Simulation summary

gas-phase dissociative electron attachment e⁻ + InCpCl2 → InCpCl + Cl⁻
functional: ωB97M-V//ωB97X-D3(BJ)
remark: not checked against measurements
0 K thermochemical limit for the reaction: 0.11 eV

O vacancy near the interface of monoclinic HfO2(001) on amorphous SiO2, 1.5 Å into the monoclinic HfO2 from interface 1, at a site bonded to 3 Hf
functional: HSE
remark: one site in one model
net spin moment of the cell at charge 0: 0.00 Bohr magnetons
shortest Hf···Hf separation across the vacancy, charge state 0: 3.33 Å

removal of one oxygen atom from an isolated MoOCl(OH) molecule to leave MoCl(OH)
functional: B2GP-PLYP-D3(BJ)//ωB97X-D3(BJ)
remark: not checked against measurements
bond cleavage energy at 0 K: 6.91 eV

rutile SnO2, interstitial aluminum atom
functional: r²SCAN with HSE06 band edges
remark: a further charge may be stable; a lower state may be missing
highest thermodynamically stable charge state: 3 e
minimum stable charge q_min: 0.00 e